Computed values

[PBEsol] Cu2Nb2O7 (C2/m, No. 12): maximum site-projected spin moment = 0.610 μB
[HSE06] Hf4CrN4 (I4/m), on the lattice of Hf4TiN4: maximum site-projected spin moment = 2.777 μB
[PBEsol+SOC] CaCoS2O8 (C2/m, No. 12), moments aligned in the same direction: maximum site-projected spin moment = 2.604 μB, largest absolute orbital contribution to an atom's magnetic moment = 0.123 μB
[r2SCAN] Li4CoSn2S7 (C2, No. 5): maximum site-projected spin moment = 2.418 μB
[PBE0] RbFeGaF6 (P312, No. 149), [0001]–[1-100] shear strain: +3.6%: maximum site-projected spin moment = 3.634 μB
[HSEsol] MnAgIn2Te4 (I-42m, No. 121), ε_biax = -3% in the (001) plane: maximum site-projected spin moment = 4.353 μB
[HSE12s] FePt2 (I41/amd, No. 141), FM state: maximum site-projected spin moment = 3.643 μB
[HSE06] Cd3MnS2Se2 (R-3m, No. 166): maximum site-projected spin moment = 4.476 μB
[HSE06+D3(BJ)] NbVI6 (P-31m, No. 162), uniaxially strained by +1.5% along [11-20]: maximum site-projected spin moment = 2.552 μB
[r2SCAN] Co2PdSiO4 (Fmm2), -3% biaxial strain in the (001) plane: maximum site-projected spin moment = 2.527 μB, strain-induced change in total energy = 11.01 meV atom⁻¹, mean in-plane stress (negative in compression) = -5.028 GPa
[r2SCAN] Mg7MnO8 (P4/mmm, No. 123), uniaxially strained by -0.5% along [110]: maximum site-projected spin moment = 4.499 μB, optical transition energy (median) = 11.95 eV, strain-induced change in total energy = 0.279 meV atom⁻¹, uniaxial stress (tension positive) = -1.582 GPa
[HSE06] MnFeF6 (R-3, No. 148), fixed MnNiF6 cell: maximum site-projected spin moment = 4.356 μB
[HSE06] Sr4TiCoO8 (Cmmm, No. 65), under 8 GPa pressure: maximum site-projected spin moment = 0.991 μB
[PBEsol] KRbNaHoF6 (F-43m, No. 216): maximum site-projected spin moment = 3.856 μB
[PBEsol] GdNaS2 (R-3m): maximum site-projected spin moment = 6.775 μB
[PBEsol+SOC] SrMnWO6 (P312, No. 149): maximum site-projected spin moment = 2.700 μB, largest absolute orbital contribution to an atom's magnetic moment = 0.023 μB